Computed values

InAl2P2As (Imm2) was studied in GFN1-xTB (tight binding), where its bulk modulus equals 68 GPa.
Within PET-OMAD-S+D3(BJ) (machine-learned potential), PbBrI (F-43m) (pressure: 4 GPa) is found to have a lowest optical phonon at the zone centre (negative if imaginary) of 81.78 cm⁻¹.